Computed values

Task: estimate the r2SCAN0 result for Sr23Hf4TiO32 (Cmmm).
Answer: theoretical density 5.39 g cm⁻³ and formation energy with respect to competing phases 50 meV per atom

Q: What does r2SCAN+rVV10 give for Sb4Te2S (R-3m)?
A: The theoretical density is 6.04 g cm⁻³, the formation energy with respect to competing phases is 15 meV per atom, the atomization energy per atom is 2.88 eV/atom and the Fermi-level density of states is 0.01 per eV per atom.